Computed values

Crystal  Symmetry  Case  Functional  Result
Au2Ga2Bi  #139  recoil-free γ-ray resonance absorption by gold-197  r2SCAN meta-GGA  quadrupole splitting (QS) at the Au site -1.55 mm/s; principal component of the electric field gradient at the gold site -14.6 ×10²¹ V/m²; quadrupole asymmetry parameter for gold 0.00
AgOCN  #11  -  r2SCAN+rVV10  phonon band centre 497 cm⁻¹; first-moment Debye temperature 954 K; largest gap in the phonon spectrum 860 cm⁻¹; vibrational zero-point energy 92.5 meV atom⁻¹; constant-volume specific heat capacity at 298 K 0.477 J/(g K)